Calculated properties

Calculations on GaInScN₃ [Cm, #8] with DFT (PBEsol) yield an average distance from Ga to its 5 nearest neighbors of 2.141 Å.